Computed values

PBE0 gives ZnSnSi2O7 (C2) a calculated Eg (direct) of 5.679 eV.